First-principles data

Formula & Symmetry & Theory & Result \\
\hline
Ti$_{4}$PtPd & P4/mmm & PET-OMat-S (machine-learned potential) & G$_{VRH}$ 57.57 GPa; Young's modulus (Voigt–Reuss–Hill average) 152.1 GPa; c$_{11}$ 200.0 GPa; c$_{12}$ 132.0 GPa; c$_{13}$ 109.2 GPa; c$_{33}$ 179.2 GPa \\
Lu$_{6}$In$_{3}$PN$_{2}$ & C2/m & PET-OMat-S (machine-learned potential) & G$_{VRH}$ 51.03 GPa; Young's modulus (Voigt–Reuss–Hill average) 125.5 GPa; ν$_{H}$ 0.230; isotropic aggregate V$_{P}$ 3.917 km s⁻¹; polycrystalline shear wave velocity 2.319 km s⁻¹; elastic-constant Debye temperature T$_{D}$ 276.4 K \\
Ta$_{2}$Ti$_{3}$C$_{2}$N$_{3}$ & P$\bar{6}$m2 & MACE-MPA-0 (machine-learned potential) & G$_{VRH}$ 94.20 GPa; Young's modulus (Voigt–Reuss–Hill average) 254.7 GPa; c$_{11}$ 510.0 GPa; c$_{12}$ 197.9 GPa; c$_{13}$ 137.8 GPa; c$_{33}$ 614.3 GPa \\
VRhSn & F$\bar{4}$3m & PET-OMAD-S (machine-learned potential) & G$_{VRH}$ 47.73 GPa; Young's modulus (Voigt–Reuss–Hill average) 129.8 GPa; c$_{11}$ 223.7 GPa; c$_{12}$ 120.3 GPa; c$_{44}$ 45.26 GPa; ν$_{H}$ 0.360 \\
CsKRb2Li4Te4 & I4mm & GGA-PBEsol & G$_{VRH}$ 10.74 GPa; Young's modulus (Voigt–Reuss–Hill average) 27.10 GPa; maximum zone-centre phonon frequency ω$_{max}$ of the modelled cell 320.1 cm-1; alloy formation enthalpy from the P4mm parent compounds CsRbLi$_{2}$Te$_{2}$ and KRbLi$_{2}$Te$_{2}$ 1.637 meV/atom; ν$_{H}$ 0.262; isotropic aggregate V$_{P}$ 2.932 km s⁻¹ \\
Hf$_{2}$CuGa & Amm2 & PET-OMat-S (machine-learned potential) & G$_{VRH}$ 58.65 GPa; Young's modulus (Voigt–Reuss–Hill average) 150.9 GPa; ν$_{H}$ 0.287; isotropic aggregate V$_{P}$ 4.153 km s⁻¹; polycrystalline shear wave velocity 2.271 km s⁻¹; elastic-constant Debye temperature T$_{D}$ 288.3 K \\
Ag$_{2}$AsS$_{3}$ & Imm2 & PET-OMat-S (machine-learned potential) & G$_{VRH}$ 14.74 GPa; Young's modulus (Voigt–Reuss–Hill average) 40.01 GPa; ν$_{H}$ 0.357; isotropic aggregate V$_{P}$ 3.792 km s⁻¹; polycrystalline shear wave velocity 1.786 km s⁻¹; elastic-constant Debye temperature T$_{D}$ 209.9 K \\
Hg3S2Se & R3m & PET-OMat-S (machine-learned potential) & G$_{VRH}$ 16.14 GPa; Young's modulus (Voigt–Reuss–Hill average) 43.30 GPa; c$_{11}$ 68.54 GPa; c$_{12}$ 36.64 GPa; c$_{13}$ 30.12 GPa; c$_{33}$ 78.79 GPa \\
CsKTe & F$\bar{4}$3m & GGA-PBEsol & G$_{VRH}$ 4.43 GPa; Young's modulus (Voigt–Reuss–Hill average) 11.90 GPa; c$_{11}$ 20.50 GPa; c$_{12}$ 8.78 GPa; c$_{44}$ 3.67 GPa \\
Cu$_{2}$CdSnTeS$_{3}$ & Cm & PET-OMat-S (machine-learned potential) & G$_{VRH}$ 21.79 GPa; Young's modulus (Voigt–Reuss–Hill average) 57.88 GPa; maximum zone-centre phonon frequency ω$_{max}$ of the modelled cell 302.9 cm-1; alloy formation enthalpy from the I$\bar{4}$2m parent compounds Cu$_{2}$CdSnTe$_{4}$ and Cu$_{2}$CdSnS$_{4}$ 23.86 meV/atom; ν$_{H}$ 0.328; isotropic aggregate V$_{P}$ 4.096 km s⁻¹ \\
LaHfAs & P4/nmm & PET-MAD-S 1.6 (machine-learned potential) & G$_{VRH}$ 33.59 GPa; Young's modulus (Voigt–Reuss–Hill average) 86.22 GPa; c$_{11}$ 119.1 GPa; c$_{12}$ 83.34 GPa; c$_{13}$ 36.18 GPa; c$_{33}$ 80.93 GPa \\
NbNiPt & C2/c & PET-OMat-S (machine-learned potential) & G$_{VRH}$ 84.67 GPa; Young's modulus (Voigt–Reuss–Hill average) 224.1 GPa; maximum zone-centre phonon frequency ω$_{max}$ of the modelled cell 256.8 cm-1; alloy formation enthalpy from the Immm parent compounds NbPt$_{2}$ and NbNi$_{2}$ -13.14 meV/atom; ν$_{H}$ 0.323; isotropic aggregate V$_{P}$ 4.997 km s⁻¹ \\
AgAlTe$_{2}$ & P3m1 & MACE-MPA-0+D3(BJ) (machine-learned potential) & G$_{VRH}$ 8.33 GPa; Young's modulus (Voigt–Reuss–Hill average) 23.80 GPa; c$_{11}$ 71.77 GPa; c$_{12}$ 46.46 GPa; c$_{13}$ 41.84 GPa; c$_{33}$ 100.4 GPa \\
SrLaAg$_{2}$Ge$_{2}$ & P$\bar{3}$m1 & SevenNet-l3i5 (machine-learned potential) & G$_{VRH}$ 25.37 GPa; Young's modulus (Voigt–Reuss–Hill average) 65.45 GPa; c$_{11}$ 113.6 GPa; c$_{12}$ 51.86 GPa; c$_{13}$ 34.41 GPa; c$_{33}$ 50.10 GPa \\
ZnTiN$_{2}$ & I$\bar{4}$2d & PET-OMAD-S (machine-learned potential) & G$_{VRH}$ 54.48 GPa; Young's modulus (Voigt–Reuss–Hill average) 147.2 GPa; c$_{11}$ 210.7 GPa; c$_{12}$ 134.0 GPa; c$_{13}$ 143.0 GPa; c$_{33}$ 218.9 GPa \\
In$_{3}$Al$_{2}$P$_{2}$Sb$_{3}$ & R3m & GGA-PBEsol & G$_{VRH}$ 26.44 GPa; Young's modulus (Voigt–Reuss–Hill average) 68.31 GPa; c$_{11}$ 94.12 GPa; c$_{12}$ 38.03 GPa; c$_{13}$ 31.02 GPa; c$_{33}$ 103.8 GPa \\